Calculated properties

LDA gives a nanosheet of Ge2CO2 [No. 119] (4 layers) (remark: doubtful) a hole effective mass (harmonic mean over directions) of 0.507 m0.

PBEsol predicts that InGaSb2 [Cm] (remark: doubtful: it includes the strain energy of another functional's geometry) has a formation enthalpy of -0.09 eV/atom.